When Ga3PSb2 (I-4m2) is calculated with PBE, the E_f is -0.2 eV/atom.
We ran optB88-vdW on CoAg (P-6m2) (remark: doubtful: it includes the strain energy of another functional's geometry) and found that its E_f is 0.5 eV/atom.